First-principles data

Within RPBE on r2SCAN geometries, interstitially incorporated Mo in amorphous Ti37Al27C36 (geometry-optimized from the largest cavities, site average) (remark: not checked against measurements; a learned potential made the glass) is found to have an insertion energy relative to bulk Mo of 0.30 eV.
Within scalar-relativistic r2SCAN, an isolated pair of neutral S and Tc atoms (lowest electronic state found) is found to have a highest occupied orbital eigenvalue ε_H at 2 Å of -5.08 eV.
the reaction Ti(N(CH3)2)3Cp(g) + 2 SiH2Cl2(g) → TiSi2(s) + CpH(g) + 3 CH3NCH2(g) + H2(g) + 4 HCl(g) was studied in optB88-vdW//rev-vdW-DF2 (remark: this method missed its lab check, putting depositions too far uphill), where its ΔE_el for the reaction equals 7.67 eV, its reaction free energy at 200 °C with each gas at 1 bar equals 3.10 eV, its reaction free energy at 300 °C with each gas at 1 bar equals 2.27 eV and its reaction free energy at 400 °C with each gas at 1 bar equals 1.43 eV.
Ir(C2H4)2Cp adsorbed on Al/Ir-terminated IrAl(110) was studied in optB88-vdW//rev-vdW-DF2 (remark: the same calculation in rev-vdW-DF2 missed its lab check), where its formation energy (against Ir(C2H4)2Cp(g)) equals -0.72 eV and its formation energy relative to Ir(s), CH4(g) and H2(g) equals 10.03 eV.